When substitutional Mg on the Al site in AlSBr (C2/m, No. 12) (1 of 12 replaced) is calculated with DFT-LDA, the total spin moment per cell is 0.997 Bohr magnetons and the largest local spin magnetic moment μ_spin is 0.582 Bohr magnetons.

We ran HISS on GaIn4Te3Se2 (R-3m, No. 166) (remark: doubtful) and found that its DOS within ~0.2 eV of E_F is 0.385 states/eV per atom.

We ran HSE06 hybrid DFT on the (10-10) facet of PtScMg (P-62m, No. 189) (thickness t = 18.4 Å) and found that its work function φ is 3.40 eV.

When substitutional Tl on the Al site (12-fold site) in Al8Mn4Sc (C2/m, No. 12) (1 of 16 replaced) is calculated with r2SCAN+SOC, the DOS within ~0.4 eV of E_F is 0.589 states/eV per atom.

When ReVW2Te8 (Imm2, No. 44) is calculated with r2SCAN+rVV10, the electron band mass is 1.04 m₀.

When the (110) facet of GaPdY2 (Fm-3m, No. 225) (thickness t = 5.0 Å) is calculated with DFT (PBEsol), the work function φ is 3.28 eV.

When YSc3Si6Ge6 (Cm) is calculated with r2SCAN+SOC (remark: doubtful: it includes the strain energy of another functional's geometry), the formation energy from the elements is -0.36 eV per atom.

When RhCr8 (I4/mmm, No. 139) is calculated with DFT (PBEsol), the lowest ω_opt(Γ) (< 0 if imaginary) is 133.8 1/cm.

When Al3Ag2CuY3 (P-62m, No. 189) is calculated with r2SCAN meta-GGA, the DOS within ~0.4 eV of E_F is 0.498 states/eV per atom and the mixing enthalpy with respect to P-62m YAgAl and P-62m YCuAl is -18.66 meV atom⁻¹.

We ran DFT (PBEsol) on a neutral Pt vacancy in PtRh2Nb (P4/mmm, No. 123) (pure-element reservoirs, 32-atom supercell) and found that its defect formation enthalpy ΔH_f is 3.10 eV.

When substitutional Pb on the In site in BiInO2 (R-3m, No. 166) (1 of 7 replaced) is calculated with DFT (PBEsol) (remark: doubtful), the substitution energy E_sub is 1.61 eV.

When RbMnBr3 (P63/mmc) is calculated with HISS (remark: not the ground state), the theoretical energy band gap is 4.60 eV.